DFT results

When the reaction O-Sb(OEt)2* → O-Sb(OH)(OEt)* + CH2=CH2 (alkene elimination; following O-H* + Sb(OEt)3 → O-Sb(OEt)2* + EtOH; the grafted Sb is bonded to one O of the surface) on SiO₂(101) surface (α-cristobalite) bearing 4.9 OH/nm² as single silanols (1.63 nm² cell) is calculated with transition-state theory on RPBE//r2SCAN+rVV10 (remark: not checked against measurements), the log10 of the rate coefficient for crossing the barrier, in s⁻¹, at 100 °C is -12.1, the log10 of the rate coefficient for crossing the barrier, in s⁻¹, at 200 °C is -6.8, the log10 of the rate coefficient for crossing the barrier, in s⁻¹, at 300 °C is -3.4 and the log10 of the rate coefficient for crossing the barrier, in s⁻¹, at 400 °C is -0.9.

When the reaction BH2* → BH* + H* (decomposition of an adsorbed fragment; the group's H moves to a surface Ge atom that is three or more bonds from its site, and its B atom bonds to a surface Ge atom that is two bonds from its site) at the two atoms of one dimer (Ge-BH2 and Ge-H) on otherwise clean Ge(001)-2×1 with in-plane strain ε∥ = −1.5% (2.48 nm² cell) is calculated with transition-state theory on RPBE//r2SCAN+rVV10 (remark: r2SCAN+rVV10 missed its lab check on barriers; a state with two lone dangling bonds may have a lower, spin-polarized form; the surface rearranged as it relaxed), the log10 of the rate coefficient for crossing the barrier, in s⁻¹, at 400 °C is 0.3.

When the reaction O-H* + InMe3 → O-InMe2* + CH4 (first ligand exchange) on (0001) surface of β-Si₃N₄ covered with OH (6.0 nm⁻²) and NH (6.0 nm⁻²) (1.50 nm² cell) is calculated with transition-state theory on r2SCAN+rVV10 (remark: this method missed its lab check on barriers), the log10 k for the surface reaction of the adsorbed reactant (k in s⁻¹, 300 °C) is 9.0 and the log10 k for the surface reaction of the adsorbed reactant (k in s⁻¹, 400 °C) is 9.7.